Simulation summary

vdW-DF3-opt2 predicts that Ag1 As2 Cu1 In4 Te4 [No. 21] has a formation energy of -0.19 eV per atom.
EAM (force field) gives the (11-20) surface of Pt2PdNi3 [P3m1] (5.3 Å film) a surface energy of 2.14 J/m².
HSE06 gives a Nb-on-Mo substitution (next to 2 V and 6 W) in Mo6 V1 W5 [No. 71] (1 in 12) a substitution energy of -0.04 eV.
r2SCAN predicts that a neutral vacancy on the Fe sublattice in Fe1 In1 Mn2 N1 [No. 123] (30-atom cell) has a mean outward shift of the defect site's first shell of neighbours of 0.044 Å and a largest shift of a host atom of 0.077 Å.
r2SCAN+D3(BJ) gives P substituting for Se (next to 3 Pt) in Pt3NiSe8 [R-3m] (1 in 32) a density of states within about 0.4 eV of the Fermi level of 0.230 states/eV per atom.
r2SCAN+SOC gives the (110) surface of BaLa3 [P4/mmm] (10.5 Å film) a surface energy of 0.56 J/m².
r2SCAN gives neutral antisite Al on the Ta sublattice in Al3 Ta2 Zn3 [No. 47] (32-atom cell, from the pure elements) a formation energy of 1.61 eV.
SevenNet-0 (machine-learned potential) gives a Rh-on-Co substitution in cobalt distannide [No. 140] (1 in 8) a substitution energy of -1.04 eV.
SevenNet-0 (machine-learned potential) gives O3 Ru1 V1(010) [No. 2] (8.5 Å film) a surface energy of 1.65 J/m².
PBEsol gives RuIr5 [P4/mmm] a density of states within about 0.2 eV of the Fermi level of 0.897 states/eV per atom.
MACE-MPA-0 (machine-learned potential) gives Al1 Pd1 Zr2(110) [No. 123] (6.4 Å film) a surface energy of 1.60 J/m².
r2SCAN gives Ag3 Al1 Ga2 Se6 [No. 82] a formation energy of -0.61 eV per atom.
r2SCAN predicts that Ca1 Ga1 La1 S4 [No. 11] has a hole mass (harmonic mean over directions) of 0.628 m_e.
r2SCAN+SOC gives Cl substituting for S in Ag3VSSe3 [R3m] (1 in 4) a net spin moment of the cell of 1.006 μB, a largest spin moment on one atom of 1.284 μB and a largest orbital moment on one atom, in size of 0.017 μB.
rVV10 predicts that a Sb-on-Te substitution (5-fold site) in beta-tellurium monoiodide (1 in 12) has a net spin moment of the cell of 0.999 μB and a largest spin moment on one atom of 0.247 μB.
r2SCAN predicts that a C-on-Si substitution (site 7 of 10) in Ge3 Si10 Sn1 [No. 160] (1 in 30) has a density of states within about 0.4 eV of the Fermi level of 0.085 states/eV per atom.